hexagonal Ta2GaC (0001)/cubic Xe (100) interface, fit 3 by r2SCAN+rVV10 with HSE06 band edges (remark: this method failed a lab check: a barrier's change between two metals on one substrate) => electron injection barrier 3.63 eV, hole injection barrier 3.33 eV
In (101) on a La2SiO5 (−101) substrate by r2SCAN+rVV10 with HSE06 band edges => electron injection barrier 2.49 eV
cubic Co2MnAl (100)/rhombohedral Ca2PI (10-14) interface by r2SCAN+rVV10 with HSE06 band edges (remark: this method failed a lab check: a barrier's change between two metals on one substrate) => electron injection barrier 0.435 eV, hole injection barrier 1.89 eV
Sn (100) on a MgWO4 (−111) substrate by r2SCAN+rVV10 with HSE06 band edges => electron injection barrier 0.475 eV
orthorhombic CuTe (001)/orthorhombic Bi2GeO5 (100) interface, fit 2 by r2SCAN+rVV10 with HSE06 band edges (remark: this method failed a lab check: a barrier's change between two metals on one substrate) => electron injection barrier 0.306 eV, hole injection barrier 3.23 eV
P63/mmc TiSe(10-10) on Fm-3m CaF2(111) by r2SCAN+rVV10 with HSE06 band edges (remark: this method failed a lab check: a barrier's change between two metals on one substrate) => electron injection barrier 2.52 eV, hole injection barrier 6.97 eV
tetragonal Ta2B (001)/cubic SrO (100) interface by r2SCAN+rVV10 with HSE06 band edges (remark: this method failed a lab check: a barrier's change between two metals on one substrate) => electron injection barrier 0.441 eV, hole injection barrier 4.33 eV
interface between TaSi2 and AlAs (001) by r2SCAN with HSE06 band edges (remark: this method failed a lab check: a barrier's change between two contacts on one III–V crystal; this method failed a lab check: a barrier's change between two nitrides or other such compounds on Si or Ge) => electron injection barrier 0.839 eV, hole injection barrier 1.15 eV
orthorhombic Ta5B6 (111)/hexagonal SrAgP (10-10) interface by r2SCAN+rVV10 with HSE06 band edges (remark: this method failed a lab check: a barrier's change between two metals on one substrate) => electron injection barrier 0.863 eV, hole injection barrier 0.0798 eV
Pd (111) on a NaCl (001) substrate by r2SCAN+rVV10 with HSE06 band edges => electron injection barrier 3.23 eV
Pm-3m HfRu(110) on P63/mmc WSe2(0001) by r2SCAN+rVV10 with HSE06 band edges (remark: this method failed a lab check: a barrier's change between two metals on one substrate) => electron injection barrier 0.553 eV, hole injection barrier 0.863 eV
hexagonal Mg (10-10)/cubic BeSe (110) interface by r2SCAN+rVV10 with HSE06 band edges (remark: this method failed a lab check: a barrier's change between two metals on one substrate) => electron injection barrier 1.26 eV, hole injection barrier 2.08 eV
cubic Ag (111)/rhombohedral NaBiO3 (0001) interface by r2SCAN+rVV10 with HSE06 band edges (remark: this method failed a lab check: a barrier's change between two metals on one substrate) => electron injection barrier -0.271 eV, hole injection barrier 2.91 eV
cubic Cu (111)/tetragonal AgGaS2 (110) interface, fit 4 by r2SCAN+rVV10 with HSE06 band edges (remark: this method failed a lab check: a barrier's change between two metals on one substrate) => electron injection barrier 0.654 eV, hole injection barrier 1.62 eV
interface between Gd and AlP (110) by r2SCAN with HSE06 band edges (remark: this method failed a lab check: a barrier's change between two contacts on one III–V crystal; this method failed a lab check: a barrier's change between two nitrides or other such compounds on Si or Ge; 4f levels left out) => electron injection barrier 0.475 eV, hole injection barrier 1.78 eV
CaGe2 on Ge(111) by r2SCAN with HSE06 band edges => electron injection barrier 0.183 eV, hole injection barrier 0.469 eV
cubic NiAl (110)/trigonal GaAsO4 (01-12) interface by r2SCAN+rVV10 with HSE06 band edges (remark: this method failed a lab check: a barrier's change between two metals on one substrate) => electron injection barrier 0.799 eV, hole injection barrier 4.51 eV
Fm-3m ZrN(100) on Fm-3m NaF(100), fit 2 by r2SCAN+rVV10 with HSE06 band edges (remark: this method failed a lab check: a barrier's change between two metals on one substrate) => electron injection barrier 1.35 eV, hole injection barrier 7.48 eV
orthorhombic Ni2Si (001)/hexagonal CaTa4O11 (11-20) interface by r2SCAN+rVV10 with HSE06 band edges (remark: this method failed a lab check: a barrier's change between two metals on one substrate) => electron injection barrier 0.877 eV, hole injection barrier 4.08 eV
Fm-3m TiN(100) on P2/c MgWO4(010) by r2SCAN+rVV10 with HSE06 band edges (remark: this method failed a lab check: a barrier's change between two metals on one substrate) => electron injection barrier 0.292 eV, hole injection barrier 4.52 eV
Cr (110) on a baddeleyite-type HfO2 (−111) substrate by r2SCAN+rVV10 with HSE06 band edges => electron injection barrier 1.52 eV
cubic Pd (111)/orthorhombic InGaN2 (010) [wurtzite (10-10)] interface, fit 3 by r2SCAN+rVV10 with HSE06 band edges (remark: this method failed a lab check: a barrier's change between two metals on one substrate) => electron injection barrier 0.518 eV, hole injection barrier 1.08 eV
interface between Cu and GaAs (100) by r2SCAN with HSE06 band edges (remark: this method failed a lab check: a barrier's change between two contacts on one III–V crystal; this method failed a lab check: a barrier's change between two nitrides or other such compounds on Si or Ge) => electron injection barrier 0.703 eV, hole injection barrier 0.522 eV; vs lab value: Cu on GaAs: Schottky barrier for electrons 0.8 eV ((111) face, 300 K, n-type, chemically etched surface, I-V), Schottky barrier for holes 0.45 eV (p-type, I-V)
cubic SmRh (110)/tetragonal CaCrO4 (101) interface by r2SCAN+rVV10 with HSE06 band edges (remark: this method failed a lab check: a barrier's change between two metals on one substrate; 4f levels left out) => electron injection barrier 0.210 eV, hole injection barrier 3.35 eV